Simulation summary

Hf8C3N4 (space group C2/m) was studied in r2SCAN meta-GGA, where its lattice constant a equals 9.124 Å, its lattice constant b equals 9.150 Å and its lattice constant c equals 6.460 Å.
The (010) surface of Rb2Cd2OSe2 (space group C2/m) (4.3 Å film) was studied in r2SCAN+D4, where its electron affinity equals 1.27 eV.
The (110) surface of CrAs2 (space group Cmc21) (8.8 Å film) was studied in r2SCAN meta-GGA, where its net moment equals 0.82 μB per atom.
A neutral S vacancy in NiTeS2 (space group R-3m) (28-atom cell, from the pure elements) was studied in r2SCAN meta-GGA (remark: doubtful: a reported test of magnetic order or of stability may not show what is said of it), where its defect formation energy equals 0.33 eV.